First-principles data

Within ωB97M-V/SMD//B3LYP-D4, the aqueous oxidation of the Ge-Si bond of GeH2(SiH3)-SiH3 (a cluster model of SiGe) by HO2⁻ (4 further explicit waters, etchant at 1 mol/L, multistep oxidation) (remark: this method missed its lab check; ωB97M-V's barriers for Ge and SiGe are far above those from measured etch rates) is found to have a free energy of activation ΔG_act (25 °C, max. rise from reactants or any prior minimum) of 44.9 kJ/mol, a log10 of the Eyring rate constant per bond (s⁻¹) at 25 °C and 1 M etchant of 4.9 and a log10 k_Eyring (second order, per bond, k in L mol⁻¹ s⁻¹, dilute limit, 25 °C) of 4.9. the oxidative attack of H2O2 together with NH3 on the Si–Si bond of the silicon model cluster SiH(OH)2-SiH3 in water (nonconcerted oxidation, 3 additional explicit H₂O, 1 M preformed etchant complex) was studied in r²SCAN-D4/SMD//B3LYP-D4 (remark: this method missed its lab check), where its free energy of activation ΔG_act (25 °C, max. rise from reactants or any prior minimum) equals 34.6 kJ/mol and its per-bond log10 TST rate (rate in s⁻¹) for 1 M preassociated etchant at T = 25 °C equals 6.7. Within ωB97M-V/C-PCM//B3LYP-D4, the aqueous cleavage of the Si-N bond of Si(NH2)(OH)2-NHSiH3 (a cluster model of silicon nitride) by two HF (3 further explicit waters, etchant at 1 mol/L, its parts already together, associative path) (remark: this method missed its lab check; probably overstates the barrier, as another protonated group would leave first; ωB97M-V's Si-N barriers are far below those from measured etch rates) is found to have a free energy of activation ΔG_act (25 °C, max. rise from reactants or any prior minimum) of 36.1 kJ/mol and a per-bond log10 TST rate (rate in s⁻¹) for 1 M preassociated etchant at T = 25 °C of 6.5. the GeH2(GeH3)-GeH3 + H2O2 reaction in water (Ge–Ge bond oxidation, Ge cluster model) (1 further explicit water, etchant at 1 mol/L, one-step oxidation) was studied in ωB97M-V/C-PCM//B3LYP-D4 (remark: this method missed its lab check; ωB97M-V's barriers for Ge and SiGe are far above those from measured etch rates), where its free energy of activation ΔG_act (25 °C, max. rise from reactants or any prior minimum) equals 185.8 kJ/mol and its log10 of the Eyring rate constant per bond (s⁻¹) at 25 °C and 1 M etchant equals -19.8. Within PBE0-D3(BJ)/SMD//B3LYP-D4, the oxidative attack of H2O2 together with HF on the Si–Si bond of the silicon model cluster SiH(SiH3)F-SiH3 in water (nonconcerted oxidation, 3 additional explicit H₂O, 1 M preformed etchant complex) (remark: this method missed its lab check) is found to have a free energy of activation ΔG_act (25 °C, max. rise from reactants or any prior minimum) of 73.8 kJ/mol and a per-bond log10 TST rate (rate in s⁻¹) for 1 M preassociated etchant at T = 25 °C of -0.1. the aqueous cleavage of the Si-N bond of Si(OH)3-NHSiH3 (a cluster model of silicon nitride) by water (6 further explicit waters, in pure water, an alternative to the lowest path found, associative path) was studied in LC-ωPBE-D3(BJ)/SMD//B3LYP-D4 (remark: this method missed its lab check; ωB97M-V's Si-N barriers are far below those from measured etch rates), where its free energy of activation ΔG_act (25 °C, max. rise from reactants or any prior minimum) equals 69.8 kJ/mol. Si-Cl hydrolysis of Si(SiH3)3-Cl by H2O (halogen-etched Si cluster model, aqueous) (pure water, 2 explicit water molecules added, via the associative pathway) was studied in ωB97M-V/C-PCM//B3LYP-D4 (remark: this method missed its lab check), where its free energy of activation ΔG_act (25 °C, max. rise from reactants or any prior minimum) equals 32.8 kJ/mol and its lg(k/s⁻¹) per bond from Eyring theory in pure H2O at 25 °C equals 7.0. Within LC-ωPBE-D3(BJ)/SMD//B3LYP-D4, the aqueous cleavage of the Ge-Si bond of GeH2(OH)-SiH3 (a cluster model of SiGe) by NH2O⁻ (3 further explicit waters, etchant at 1 mol/L, an alternative to the lowest path found, direct path with no adduct) (remark: this method missed its lab check; rough, as a constrained structure stands in for a saddle; ωB97M-V's barriers for Ge and SiGe are far above those from measured etch rates) is found to have a free energy of activation ΔG_act (25 °C, max. rise from reactants or any prior minimum) of 106.9 kJ/mol. Within ωB97M-V/SMD//B3LYP-D4, HF2⁻-mediated Mo–O bond scission in the MoO3 model cluster MoO2(OH)-OMoO2OH in water (with 2 more explicit water molecules and 1 mol dm⁻³ etchant, entering group attaches to the metal first, not the most favourable route found) (remark: this method missed its lab check; the metal has fewer neighbors than in many solids, so may react far more easily than its film; the metal may hold too few waters; ωB97M-V's barriers on metals are below measured ones; forms with a further bridge, which can be much lower, were left out) is found to have a free energy of activation ΔG_act (25 °C, max. rise from reactants or any prior minimum) of 33.6 kJ/mol. Si–N bond cleavage in the silicon nitride cluster model Si(NH2)2(OH)-NH2 by HF with H3PO4 in aqueous solution (microsolvated by 3 additional H2O, c(preassociated etchant) = 1 mol/L, competing associative path, not the lowest path found) was studied in LC-ωPBE-D3(BJ)/SMD//B3LYP-D4 (remark: this method missed its lab check; ωB97M-V's Si-N barriers are far below those from measured etch rates), where its free energy of activation ΔG_act (25 °C, max. rise from reactants or any prior minimum) equals 42.2 kJ/mol. the reaction in water of the HF2⁻ anion with the silicon nitride model compound SiF3-NHSiH3 to break the Si–N bond (extra explicit waters: 4, etchant: 1 M, mechanism: associative) was studied in ωB97M-V/C-PCM//B3LYP-D4 (remark: this method missed its lab check; ωB97M-V's Si-N barriers are far below those from measured etch rates), where its free energy of activation ΔG_act (25 °C, max. rise from reactants or any prior minimum) equals 28.0 kJ/mol and its log10 of the Eyring rate constant per bond (s⁻¹) at 25 °C and 1 M etchant equals 7.9. the wet-etch step in which HF, with H3O⁺ present, breaks the Si-Si bond of SiH(OH)-Si on an edge of a ten-atom silicon cluster terminated by H (cluster model of the (100) Si face), in aqueous solution (microsolvated by 3 additional H2O, c(preassociated etchant) = 1 mol/L, competing associative path, not the lowest path found) was studied in ωB97M-V/SMD//B3LYP-D4 (remark: this method missed its lab check), where its free energy of activation ΔG_act (25 °C, max. rise from reactants or any prior minimum) equals 98.6 kJ/mol.